Simulation summary

orthorhombic erbium cobaltite (ErCoO3) (space group Pnma) was studied in r²SCAN+U, where its m_h* along a equals 4.7 m0, its effective hole mass parallel to b equals 6.0 m0 and its hole eff. mass (c direction) equals 8.8 m0.
trigonal Ni(BrO4)2·6H2O (space group P-3) was studied in r²SCAN+rVV10, where its hole eff. mass (c direction) equals 48 m0.